CoNiCu$_{2}$ intermetallic [I$\bar{4}$m2, tetragonal] was studied in DFT-PBEsol, where its ΔH$_{f}$ equals 0.1 eV/atom. Within DFT-HSE06, Ba2PtZnN [P4/mmm] (remark: doubtful: it includes the strain energy of another functional's geometry) is found to have a ΔH$_{f}$ of -0.4 eV/atom.